Q: What does r2SCAN give for monoclinic InLi₃O₈P₂ [C2/m]?
A: The density is 3.81 g/cm³, the energy above competing phases is 18 meV/atom and the cohesive energy is 5.03 eV/atom.

Task: estimate the r2SCAN result for Pd4Cu [I4/m].
Answer: density 11.33 g/cm³, cohesive energy 4.09 eV/atom and states at Fermi level 0.966 per eV per atom

Measurements on GeNa2O3 (Cmc21) find a density of 3.31 g/cm³ (orthorhombic).
Task: estimate the r2SCAN result for orthorhombic GeNa₂O₃ [Cmc2₁].
Answer: density 3.36 g/cm³, energy above competing phases -60 meV/atom and cohesive energy 4.37 eV/atom

Task: estimate the r2SCAN+rVV10 result for rhombohedral F₆GeMg [R3̄].
Answer: density 3.84 g/cm³, energy above competing phases -117 meV/atom and cohesive energy 4.58 eV/atom